BEEF-vdW predicts that the magnesium vanadium iodide Mg2VI6 [#2] has a calculated widest gap in the density of states around E_F of 1.400 eV and a calculated ε(lowest unoccupied) − ε(highest occupied) of 1.400 eV.
DFT-LDA predicts that the (010) surface of CaAgSb [Pnma] (4.6 Å film) has an electron affinity (EA) of 3.73 eV.
PET-OMat-S (machine-learned potential) gives a neutral Al vacancy defect (site 2 of 4) in In2Al4N5As [#156] (48-atom supercell, referenced to the pure elements) a formation energy of 0.52 eV.
PET-OMAD-S (machine-learned potential) predicts that LaIr2GeSi(100) [#107] (16.5 Å thick layer) has a surface formation energy of 1.71 J m-2.
HSE06 hybrid DFT gives P substituting for O (site 2 of 2) in Ta2VO6 [P42/mnm] (1 in 24) (remark: not the ground state; doubtful) a calculated widest gap in the density of states around E_F of 1.434 eV.
rVV10 predicts that a neutral S vacancy defect (site 4 of 4) in ZrSSe [#156] (36-atom supercell, referenced to the pure elements) has a formation energy of 3.47 eV.
r2SCAN meta-GGA predicts that stannite Ag2CdGeSe4 [I-42m] has an atomic volume of 26.4 Å³/atom.
DFT (PBEsol) gives Sn on the Mo site in double perovskite Ba2YMoO6 (site fraction 1/4) a mean density of states in a window of roughly ±0.4 eV centred on E_F of 0.279 states/eV per atom.
r2SCAN meta-GGA gives Mg2Y3Au3Zn [Amm2] a length of lattice vector a of 4.007 Å, a unit-cell edge length b of 13.10 Å, a c lattice constant of 7.508 Å, a volumetric mass density of 8.190 g/cc, an average nearest-neighbor distance ⟨d_NN⟩ of 2.854 Å and a minimum interatomic distance of 2.730 Å.
r2SCAN meta-GGA predicts that Se substituting for P (8-fold site) in Zr3Pd4P4 [Immm] (1 in 12) has a substitution energy E_sub of 0.47 eV.
MS2 predicts that RuGeSi(100) [#129] (10.2 Å thick layer) (remark: doubtful: it includes the strain energy of another functional's geometry) has a surface formation energy of 1.52 J m-2.
r2SCAN+SOC predicts that the (100) surface of MgLaGa2Al [I-4m2] (8.6 Å film) has a calculated band gap of 0.00 eV.
HSE06 hybrid DFT predicts that BaScCuTe3 [P21/m] has a length of lattice vector a of 9.085 Å, a unit-cell edge length b of 4.333 Å, a c lattice constant of 9.766 Å, a volumetric mass density of 5.659 g/cc, an average nearest-neighbor distance ⟨d_NN⟩ of 2.891 Å and a β (conventional cell) of 106.3 °.
DFT (PBEsol) predicts that Cd on the Pd site in intermetallic V2CoPd [#123] (site fraction 1/8) has a mean density of states in a window of roughly ±0.4 eV centred on E_F of 1.065 states/eV per atom.
HSE03 gives O on the S site (6-fold site) in vanadium sulfide V3S4 [#176] (site fraction 1/16) a mean density of states in a window of roughly ±0.4 eV centred on E_F of 0.335 states/eV per atom.
optPBE-vdW predicts that the (110) surface of W5As4 [I4/m] (20.3 Å film) has a mean density of states in a window of roughly ±0.2 eV centred on E_F of 0.474 states/eV per atom.